Computed values

When KP2TlZn2 (space group P-3m1) is calculated with GGA-PBEsol (remark: without LO-TO splitting), the top optical phonon is 339 cm⁻¹.